Computed values

rocksalt MgO with 2 Mg replaced by Be in a supercell of 16 formula units, one quasi-random cell, (001) film clamped to the lattice of VN, space group P1, pseudocubic axes a ≤ b / PBEsol on r2SCAN+rVV10 geometries (remark: not checked against measurements) / mean Be Born charge Z* parallel to a 1.98 e / ⟨Z*_bb⟩ of Be 2.05 e / mean Born effective charge Z*_cc of Be 1.93 e / mean Mg Born charge Z* parallel to a 1.95 e / ⟨Z*_bb⟩ of Mg 1.95 e / mean Born effective charge Z*_cc of Mg 1.97 e
a-In-Ga-O (cation ratio In:Ga = 2:1), In atom (bonded to 6 O at 2.11 to 2.32 Å), no defects, quench #2 / HSE06 on r2SCAN geometries (remark: such values missed their lab check, which had only other elements; a learned potential made the glass) / quadrupole coupling constant C_Q of ¹¹⁵In -181 MHz
the aqueous cleavage of the Si-N bond of Si(OH)3-NH2 (a cluster model of silicon nitride) by H3PO4, 2 further explicit waters, etchant at 1 mol/L, associative path / ωB97M-V/SMD//B3LYP-D4 (remark: this method missed its lab check) / complexation free energy at 25 °C (reactant complex minus separated reactants) -11.7 kJ mol⁻¹ / relative Gibbs energy of TS1 (Si-O formation, 25 °C, separated reactants taken as zero) -3.4 kJ mol⁻¹ / Gibbs energy of the addition intermediate at 25 °C measured from the isolated reactants -39.2 kJ mol⁻¹ / ΔG‡(TS2) with respect to the separated reactants for Si–N bond scission at 25 °C -10.1 kJ mol⁻¹ / G_rel of the product complex (25 °C, reference: infinitely separated reactants) -70.1 kJ mol⁻¹
isolated Mg⁰–Rh⁰ atom pair, zero of energy at infinitely separated atoms, lowest electronic state obtained / scalar-relativistic MP2 (remark: not checked against measurements) / energy relative to the separated atoms at R = 0.2 Å 9905.3 eV / energy relative to the separated atoms at R = 0.25 Å 6075.4 eV / energy relative to the separated atoms at R = 0.3 Å 3971.7 eV / energy relative to the separated atoms at R = 0.35 Å 2748.6 eV / energy relative to the separated atoms at R = 0.4 Å 1978.3 eV / energy relative to the separated atoms at R = 0.45 Å 1431.0 eV
Cu3Sn [P63/mmc, no. 194], r2SCAN-optimized geometry / HSE06 + Boltzmann transport with a constant mean free path (remark: not checked against measurements) / transverse ordinary magnetoresistance Δρ/ρ_0 (three-axis mean, B × mean free path = 100 T·nm) 2.9 % / transverse ordinary magnetoresistance Δρ/ρ_0 (three-axis mean, B × mean free path = 1000 T·nm) 54 % / orbital Δρ/ρ (B ∥ I, three-axis average, Bℓ = 100 T nm) 1.4 % / orbital Δρ/ρ (B ∥ I, three-axis average, Bℓ = 1000 T nm) 27 %
In-Ga-Zn oxide (amorphous, 2:1:1 metal atomic ratio), In atom (bonded to 6 O at 2.13 to 2.39 Å), no defects, quench #2 / r2SCAN with semicore states (remark: such values missed their lab check, which had only other elements; a learned potential made the glass) / quadrupole coupling constant C_Q of ¹¹⁵In 152 MHz
amorphous In-Ga-Zn oxide (In:Ga:Zn = 1:1:4), O atom (bonded to 4 Zn; to 3 Zn without the defect; 3.00 Å from the defect) at interstitial H (charge -1; as H on metal; nearest metals Ga at 1.5 Å, In at 2.3 Å, Zn at 2.5 Å, Zn at 2.5 Å and Zn at 3.1 Å) / r2SCAN (remark: not checked against measurements; a learned potential made the glass; usually not the lowest form at this charge; includes a lasting rearrangement of the glass; without the cell's charged background, about 0.2 eV higher per unit of positive charge; with the core hole its sign may differ) / O 1s XPS binding energy shift (initial-state approximation) referenced to the mean of all O sites in the defect-free film 0.06 eV / ΔE_B(O 1s, initial state) with respect to the same site in the defect-free cell 0.33 eV
gas-phase reaction ZrCp2Cl2 + HF → ZrCp2FCl + HCl / ωB97M-V//PBE0-D3(BJ) (remark: not checked against measurements) / ΔH(298 K) of reaction -10.4 kJ mol⁻¹ / Gibbs energy change on reaction at 298 K and 1 bar -14 kJ mol⁻¹ / Gibbs energy change on reaction at 500 K and 1 bar -17 kJ mol⁻¹ / Gibbs energy change on reaction at 700 K and 1 bar -19 kJ mol⁻¹
Ca3Tl5 [Cmcm], r2SCAN structure, axes b < a < c / LAK / specific Sharvin conductance, (001) plane 0.288 ×10¹⁵ S/m² / specific Sharvin conductance, (100) plane 0.277 ×10¹⁵ S/m² / specific Sharvin conductance, (010) plane 0.247 ×10¹⁵ S/m² / specific Sharvin conductance, (110) plane 0.278 ×10¹⁵ S/m² / specific Sharvin conductance, (101) plane 0.280 ×10¹⁵ S/m² / specific Sharvin conductance, (011) plane 0.277 ×10¹⁵ S/m²
gas-phase reaction SiF3(NCO) → SiF3 + NCO / PBE0-D3(BJ) (remark: not checked against measurements) / bond dissociation enthalpy, ΔH_298 519.9 kJ mol⁻¹ / reaction entropy at 298 K and 1 bar 157 J/(mol K)
a-Ga-Zn-O (cation ratio Ga:Zn = 1:5), metal with the most spin at an O vacancy holding one H (charge 0; with one electron trapped on metals) / HSE06 on r2SCAN geometries (remark: not checked against measurements; a learned potential made the glass; this method's Ga and In couplings were 30 to 70% too small in two measured radicals; the isotropic part lacks core polarization; such forms are almost never the stable ones; some sites may ionize in a larger cell; some sites aren't minima in HSE06) / isotropic ⁶⁹Ga hyperfine coupling (mean over 6 sites where that is Ga) 1660 MHz / isotropic ⁶⁹Ga hyperfine coupling (lowest of 6 sites where that is Ga) 1118 MHz / isotropic ⁶⁹Ga hyperfine coupling (highest of 6 sites where that is Ga) 2228 MHz / scatter (1σ) of the isotropic ⁶⁹Ga hyperfine coupling (over 6 sites where that is Ga) 407 MHz
ZnF2 surface with (110) orientation, reaction Zn(OCH3)* + F* → Zn vacancy + ZnF(OCH3)(g) at a top Zn atom (originally bonded to 5 F), surface unit cell of 1.65 nm² / r2SCAN+rVV10 (remark: not checked against measurements) / etch product desorption energy 4.36 eV
atomic H adsorbed on Mo/Si-terminated tetragonal MoSi2(110) / r2SCAN+rVV10//rev-vdW-DF2 (remark: the same calculation in rev-vdW-DF2 missed its lab check) / ΔE_f (vs. H2(g)) -0.24 eV
initially clean Pd(110) after adsorption of 4.7 Cl atoms per nm², reaction HCl(g) → Cl(surface) + 1/2 H2(g), surface unit cell of 0.86 nm² / rev-vdW-DF2//r2SCAN+rVV10 (remark: r2SCAN+rVV10 missed its lab check; its electronic state is in doubt; r2SCAN+rVV10's magnetism here may be an artefact) / mean ΔE_rxn from zero up to this coverage -1.05 eV
reactant complex of the gas-phase abstraction Co(tmeda)Cl2 + H → Co(CH3N(CH2)CH2CH2N(CH3)CH3)Cl2 + H2, triplet; tmeda: tetramethylethylenediamine / ωB97M-V//ωB97X-D3(BJ) (remark: not checked against measurements) / relative enthalpy at 298 K (vs. separated reactants) -81.9 kJ mol⁻¹
CH2CCHC + O → CHCCHC + OH reaction with all species adsorbed on Ir(111) / optB88-vdW//rev-vdW-DF2 (remark: the same calculation in rev-vdW-DF2 missed its lab check; a much lower path may exist) / E_TS − E_IS, with the reactants adsorbed separately as the initial state 1.58 eV
fragmentation of surface-bound CHOH into surface-bound CH and OH on the Si-terminated (021) plane of C49-type TiSi2 (a shortest, b longest) / harmonic transition-state theory on r2SCAN+rVV10//rev-vdW-DF2 (remark: the same calculation in rev-vdW-DF2 missed its lab check on barriers) / log10 of the forward rate coefficient in s⁻¹ at 200 °C 6.5 / log10 of the forward rate coefficient in s⁻¹ at 300 °C 7.7 / log10 of the forward rate coefficient in s⁻¹ at 400 °C 8.5 / log10 of the reverse reaction rate per site in s⁻¹ at unit coverages and 300 °C -14.3
a-In-Zn-O (cation ratio In:Zn = 1:1), Zn atom (bonded to 4 O at 1.94 to 2.02 Å), no defects, quench #4 / r2SCAN (remark: such values missed their lab check; a learned potential made the glass) / ⁶⁷Zn NMR quadrupolar coupling parameter C_Q -14.4 MHz / asymmetry parameter of the nuclear quadrupole interaction 0.63
gas-phase abstraction Ru(PhEt)(chd) + CH3 → Ru(cyclo[CH2CHCHCHCHCH])(PhEt) + CH4, PhEt: ethylbenzene, chd: 1,3-cyclohexadiene / r2SCAN-D4//ωB97X-D3(BJ) (remark: the same calculation in ωB97M-V missed its lab check on activation energies) / Δ‡H at 298 K (doublet PES, referenced to separated reactants) 18.1 kJ mol⁻¹
gaseous Cu(nacnac)(CO), name: carbonyl(N,N'-dimethyl-2,4-pentanediiminato)copper / r2SCAN-D4//ωB97X-D3(BJ) (remark: not checked against measurements; more diffuse functions might bind the anion more; the ion is at best metastable) / adiabatic electron affinity EA_ad -0.12 eV / anion VDE 0.11 eV
low-density a-InGaZnO4 model with ρ = 5.24 g·cm⁻³, In atom (bonded to 4 O; to 5 O without the defect; 2.58 Å from the defect) at an O vacancy (charge +2; the missing O was bonded to 1 In, 1 Ga and 1 Zn; nearest metals In at 2.6 Å, Zn at 2.9 Å and Zn at 3.4 Å) / HSE06 on r2SCAN geometries (remark: such values missed their lab check, which had only other elements; a learned potential made the glass; includes a lasting rearrangement of the glass) / quadrupole coupling constant C_Q of ¹¹⁵In 408 MHz
hydroxylated rutile SnO2(110), with 4.7 terminal OH and 4.7 bridging OH per nm², after adsorbing 0.8 HCl per nm², removal of one surface atom as H2O(g), surface unit cell of 1.29 nm² / HSE06//r2SCAN+rVV10 (remark: not checked against measurements; an upper bound; sensitive to the slab's thickness) / energy cost of removal at the easiest site found, with any ligands abstracted from the surface 0.52 eV
ferroelectric LiTaO3 [R3c], Zn on Li's site / r2SCAN (remark: this charge state isn't settled) / distance between Zn and its nearest neighbor O in the 0 charge state 1.97 Å / off-centre displacement of the Zn atom at charge 0 0.10 Å
near-interface Si dangling bond with one Ge and two Si back-bonds under HfO2/SiO2 on Si-strained Si0.5Ge0.5(001), 0.5 Å into the Si0.5Ge0.5 from interface 1, the upper (001) face of Si0.5Ge0.5 against SiO2, total charge 0, reaction: Si• + H2 → Si-H + H / r2SCAN (remark: one path at one site in one model; the bonds that change differ from those named; the released atom ends up bonded, not free; the same calculation in HSE06 missed its lab check) / forward activation energy 1.45 eV / activation energy of the reverse reaction 1.25 eV / ΔE = E_final − E_initial 0.20 eV